Calculated properties

At the r2SCAN level, Al2InPd9 (Immm, no. 71) (remark: doubtful: the cell and its end members may not have kept one structure) shows a mixing energy relative to Pd3In and Pd3Al in the I4/mmm structure of 3.333 meV per atom.